{"compound": "scission of surface-bound Al(CH3)Cl2 into surface-bound AlCl2 and CH3 on Mo(110)", "method": "optB88-vdW//rev-vdW-DF2", "remark": "the same calculation in rev-vdW-DF2 missed its lab check; no saddle, as the path falls straight to the products; a reactant or product has no intact minimum; further bonds break past the saddle", "maximum energy along the proposed reaction path, relative to the gas-phase reactant [eV]": -1.78}
{"compound": "gas-phase dissociation CMe4 → CH2tBu + H", "system": "parent molecule: neopentane", "method": "PBE0-D3(BJ)//ωB97X-D3(BJ)", "remark": "not checked against measurements", "BDE at 0 K [eV]": 4.19}
{"compound": "reduced-density amorphous InGaZnO4 (ρ = 5.53 g cm⁻³)", "system": "O atom (bonded to 3 In and 1 Zn at 2.12 to 2.18 Å), pristine structure from quench run 6", "method": "HSE06 on r2SCAN geometries", "remark": "such values missed their lab check; a learned potential made the glass", "¹⁷O quadrupole coupling C_Q (eQV_zz/h) [MHz]": 2.72}
{"compound": "H2/Rh(211)", "method": "rev-vdW-DF2", "remark": "this method missed its lab check on binding energies", "harmonic ΔG_ads at 200 °C, 10 Pa [eV]": 0.33, "harmonic ΔG_ads at 300 °C, 10 Pa [eV]": 0.52, "harmonic ΔG_ads at 400 °C, 10 Pa [eV]": 0.71}
{"compound": "fluorinated monoclinic HfO2(-111) surface (18.3 F/nm²)", "system": "surface F atom (bonded to Hf; 0.5 Å below the adsorbate-free surface's top heavy atom) beside intact adsorbed EtOH, coverage 0.76 × 10¹⁴ cm⁻²", "method": "r2SCAN on r2SCAN+rVV10 geometries", "remark": "the surface is metastable, as it has a lower form; a bond of the surface opens", "Bader atomic charge q(F) in the electronic ground state [e]": -0.68, "QTAIM charge of F in the presence of the core hole, including the hole's charge [e]": 0.05}
{"compound": "the reaction BHN(C(CH3)(NCH(CH3)2))(CH(CH3)2)* → BN(C(CH3)(NCH(CH3)2))(CH(CH3)2)* + H* on Co(0001)", "method": "rev-vdW-DF2", "remark": "this method missed its lab check", "reaction barrier measured from the adsorbed reactant [eV]": 0.35}
{"compound": "AbA BaB AbA configuration of a MoSe2/WSe2/MoSe2 heterostack (bottom → top)", "system": "atomic planes listed from the bottom, A/B/C for anions, layers strained to share one in-plane unit cell", "method": "LDA", "remark": "not checked against measurements", "lattice parameter a [Å]": 3.247, "ΔV (top vacuum − bottom vacuum) [mV]": 0.0, "OOP 2D polarization (positive when pointing up) [pC/m]": 0.000}
{"compound": "aqueous oxidation of the Si-H bond of Si(OSiH3)(SiH3)(OH)-H (a cluster model of silicon with oxygen) by peracetic acid", "system": "3 more waters included explicitly, 1 mol dm⁻³ etchant, oxidation proceeds stepwise", "method": "PBE0-D3(BJ)/SMD//B3LYP-D4", "remark": "this method missed its lab check; the change with temperature is unreliable", "log10 of the pseudo-first-order Eyring rate constant per bond in s⁻¹ at 80 °C and 1 mol/L etchant": -0.7}
{"compound": "the gas-phase dissociation POCl3⁺ → PCl3 + O⁺", "method": "ωB97M-V//ωB97X-D3(BJ)", "remark": "not checked against measurements", "energy of dissociation at 0 K [eV]": 7.96}
{"compound": "β-Si3N4", "system": "P-for-N substitution (P_N), 3-coordinate N site, mean N–Si bond length 1.74 Å, spin-only moments 1 μB (charge -1) and 0 μB (charge -2), charge -1 in a higher-lying local minimum", "method": "r2SCAN", "remark": "one charge is never the lowest (negative U); such barriers missed their lab check, and real ones can be far lower", "classical barrier for electron capture at charge state -1 (configuration-coordinate diagram) [eV]": 0.17, "Marcus-theory energy barrier to electron capture, initial charge -1 [eV]": 0.22, "nonradiative hole capture barrier in the Marcus approximation, charge state -2 before capture [eV]": 1.23}
{"compound": "surface decomposition of SiHI* to SiH* + I* on the Si termination of tetragonal-phase WSi2(112)", "method": "optB88-vdW//rev-vdW-DF2", "remark": "not checked against measurements", "reaction energy with each species adsorbed separately [eV]": -0.30}
{"compound": "gas-phase dissociation ScH(OMe)2 → Sc(OMe)2 + H", "method": "CCSD(T)//ωB97X-D3(BJ)", "remark": "not checked against measurements", "BDE at 0 K [eV]": 3.10}